According to r2SCAN, Li-P codoped zincblende AlN with 16.7% and 16.7% of the cations replaced, respectively (zero pressure, one Al32Li8P8N48 SQS) (remark: not checked against measurements) has a total energy relative to the wurtzite structure of -46.3 meV per formula unit.
At the HSE06 on r2SCAN+rVV10 geometries level, Li-Nb codoped zincblende GaN with 16.7% and 16.7% of the cations replaced, respectively (zero pressure, one Ga32Li8Nb8N48 SQS) (remark: not checked against measurements) shows a total energy relative to the wurtzite structure of -18.1 meV per formula unit.
At the LDA level, Ca-Ge codoped zincblende GaN with 12.5% and 12.5% of the cations replaced, respectively (zero pressure, one Ga36Ca6Ge6N48 SQS) (remark: not checked against measurements) shows a total energy relative to the wurtzite structure of 1.1 meV per formula unit.
At the PBEsol level, Zn-Sn codoped zincblende AlN with 25% and 25% of the cations replaced, respectively (zero pressure, one Al24Zn12Sn12N48 SQS) (remark: not checked against measurements) shows a total energy relative to the wurtzite structure of 1.4 meV per formula unit.
According to PBEsol, zinc blende ZnO with Al on 8.33% of the cation sites and compensating vacancies on 4.17% of the cation sites (stress-free, one quasi-random Zn42Al4O48 cell) (remark: not checked against measurements) has a total energy relative to the wurtzite structure of 17.9 meV per formula unit.
At the r2SCAN+rVV10 level, Li-Hf codoped zincblende GaN with 8.33% and 16.7% of the cations replaced, respectively (zero pressure, one Ga36Hf8Li4N48 SQS) (remark: not checked against measurements) shows a total energy relative to the wurtzite structure of 80.5 meV per formula unit.
At the LDA level, rs-ZnO doped with 8.33 cat.% Li and compensated by V_O on 4.17% of the O sites (zero pressure, one Zn44Li4O46 SQS) (remark: the same calculation in r2SCAN+rVV10 missed its lab check) shows a total energy relative to the wurtzite structure of 141.1 meV per formula unit.
According to r2SCAN, (Mg, Sn)-codoped GaN in the rocksalt structure (12.5% and 12.5% of cation sites, respectively) (zero pressure, one Ga36Mg6Sn6N48 SQS) (remark: the same calculation in r2SCAN+rVV10 missed its lab check) has a total energy relative to the wurtzite structure of 677.5 meV per formula unit.
According to r2SCAN+rVV10, zinc blende GaN with Sr on 12.5% of the cation sites and Hf on 12.5% of the cation sites (stress-free, one quasi-random Ga36Sr6Hf6N48 cell) (remark: not checked against measurements; sensitive to the k-mesh or electronic state) has a total energy relative to the wurtzite structure of 40.3 meV per formula unit.
At the LDA level, rock salt AlN with Ca on 8.33% of the cation sites and Sn on 8.33% of the cation sites (stress-free, one quasi-random Al40Ca4Sn4N48 cell) (remark: the same calculation in r2SCAN+rVV10 missed its lab check) shows a total energy relative to the wurtzite structure of 237.9 meV per formula unit.
At the r2SCAN+rVV10 level, zb-Zn0.67Mg0.33O:La with La on 12.5% of cation sites and compensating cation vacancies on 6.25% (zero pressure, one Zn23Mg16La6O48 SQS) (remark: not checked against measurements) shows a total energy relative to the wurtzite structure of 19.5 meV per formula unit.
According to LDA, Li-Sc codoped zincblende ZnO with 8.33% and 8.33% of the cations replaced, respectively (zero pressure, one Zn40Li4Sc4O48 SQS) (remark: not checked against measurements) has a total energy relative to the wurtzite structure of 7.2 meV per formula unit.
At the r2SCAN level, layered hexagonal (held flat) Zn0.67Mg0.33O with S on 8.33% of the anion sites (zero pressure, one Zn32Mg16O44S4 SQS) (remark: not checked against measurements) shows a total energy relative to the wurtzite structure of 104.2 meV per formula unit.
At the HSE06 on r2SCAN+rVV10 geometries level, rock salt GaN with P on 2.08% of the anion sites (Ga48PN47 cell at its equilibrium lattice parameters) (remark: the same calculation in r2SCAN+rVV10 missed its lab check) shows a total energy relative to the wurtzite structure of 978.5 meV per formula unit.
According to r2SCAN, layered hexagonal (held flat) AlN with Mg on 12.5% of the cation sites and Zr on 12.5% of the cation sites, with the dopants filling whole columns along c (Al36Mg6Zr6N48 cell at its equilibrium lattice parameters) (remark: not checked against measurements) has a total energy relative to the wurtzite structure of 163.1 meV per formula unit.
According to PBEsol, layered hexagonal phase of BeO with a magnesium cation fraction of 41.7%, constrained to stay flat (zero pressure, one Be28Mg20O48 SQS) (remark: not checked against measurements) has a total energy relative to the wurtzite structure of 159.9 meV per formula unit.